Formula & Symmetry & System & Method & Volume [Å3/atom] \\
\hline
Be2Zn3S4Se & R3m & - & PET-MAD-S 1.6 (machine-learned potential) & 18 \\
delafossite YCuO2 & R-3m & - & PBE & 16 \\
gallium aluminum phosphide Ga$_{3}$AlP$_{4}$ & Amm2 & -2% equibiaxial strain in (001) & PBE & 20 \\
GaTaCSi & P3m1 & under an applied pressure of 1.5 GPa & SevenNet-0 (machine-learned potential) & 16 \\